{"compound": "V3Al", "space_group": "Pm-3n", "system": "Co substituting for Al, 1 in 8", "method": "DFT-HSE06", "density of states within about 0.4 eV of the Fermi level [states/eV per atom]": 0.627, "spin polarisation near the Fermi level [%]": -25.44, "net spin moment of the cell [μB]": 19.3, "largest spin moment on one atom [μB]": 1.872}
{"compound": "Rh3In2S2 shandite", "method": "DFT-r2SCAN", "density of states within about 0.4 eV of the Fermi level [states/eV per atom]": 0.410, "shear modulus (Hill average) [GPa]": 55.54, "Young's modulus (Hill average) [GPa]": 142.8, "elastic constant C11 [GPa]": 208.8, "elastic constant C12 [GPa]": 78.05, "elastic constant C13 [GPa]": 65.81}
{"compound": "C3 Ca3 Cl2", "space_group": "Cmcm", "system": "Sc_Ca (8-fold site), 1 in every 12 substituted", "method": "B3PW91", "remark": "doubtful", "computed widest gap near the Fermi level [eV]": 1.371}
{"compound": "L12 CrPt3", "space_group": "Pm-3m", "system": "(111) surface, 4.5 Å film", "method": "DFT-PBEsol", "work function [eV]": 5.5}
{"compound": "Br3 Li1 Sn1", "space_group": "R3c", "system": "(11-20) surface plane, 14.4 Å thin film", "method": "rev-vdW-DF2", "electron affinity [eV]": 3.9}
{"compound": "Bi1 O6 Sc1 Sr2", "space_group": "R-3", "method": "HSEsol", "computed smallest direct gap [eV]": 3.922}
{"compound": "O4 Si1 Sn1", "space_group": "Cmmm", "system": "F_i^{0}, simulation box of 24 atoms", "method": "DFT-r2SCAN", "largest shift of a host atom [Å]": 0.923}
{"compound": "Cd3 Ga3 V1", "space_group": "R-3m", "method": "GAM", "computed band gap [eV]": 0.0}
{"compound": "C1 Si1 V3", "space_group": "Cmcm", "system": "(1 1 0) surface plane, 8.6 Å thin film", "method": "DFT-HSE06", "work function [eV]": 3.5}
{"compound": "NiC4N2H8O4", "space_group": "C2/m", "system": "atomically thin sheet, 2 layers thick", "method": "HSEsol", "computed band gap [eV]": 3.8}
{"compound": "Ni2 Se1 Te2", "space_group": "P-1", "system": "(0 0 1) surface plane, 9.9 Å thin film", "method": "HSEsol", "work function [eV]": 4.9}
{"compound": "Al1 Mo1 V6", "space_group": "Pm-3", "system": "Ge_Al, 1 in every 4 substituted", "method": "DFT-r2SCAN", "lattice constant a [Å]": 4.792, "mean distance from the doped site to its 12 nearest neighbours [Å]": 2.669, "change in volume per atom [%]": -0.277}
{"compound": "Y2Ru2BSi2", "space_group": "C2/m", "system": "C substituting for B, 1 in 4", "method": "DFT-PBEsol", "density of states within about 0.4 eV of the Fermi level [states/eV per atom]": 0.437}
{"compound": "Ti3MoCu2", "space_group": "P4/mmm", "method": "DFT-r2SCAN", "density of states within about 0.4 eV of the Fermi level [states/eV per atom]": 1.071, "shear modulus (Hill average) [GPa]": 41.63, "Young's modulus (Hill average) [GPa]": 114.2, "elastic constant C11 [GPa]": 214.8, "elastic constant C12 [GPa]": 128.5, "elastic constant C13 [GPa]": 122.5}
{"compound": "Al3 Ga2 N5", "space_group": "R3m", "system": "N_i^{0}, simulation box of 40 atoms", "method": "DFT-r2SCAN", "net spin moment of the cell [μB]": 1, "largest spin moment on one atom [μB]": 0.416}
{"compound": "Ge1 La3 Pt3", "space_group": "P-1", "method": "DFT-PBEsol", "remark": "doubtful: it relaxed to a cell whose proportions differ from the given one's by over 8%", "bulk modulus [GPa]": 96}